r²SCAN predicts that Cu on the C site (Cu_{C}) in Ta2C (No. 164) (remark: not checked against measurements) has a dissolution energy of Cu with bulk Cu and diamond as reference states of 5.99 eV.